Computed values

At the r2SCAN with HSE06 band edges level, a Ni_Mg center in Mg2 O8 Pt3 (C2/m) (in equilibrium with the phases into which the crystal would decompose) (remark: further charges may be stable) shows a formation energy with Fermi level at valence band top (charge +1) of 0.56 eV and a formation energy with Fermi level at valence band top (charge 0) of 0.32 eV.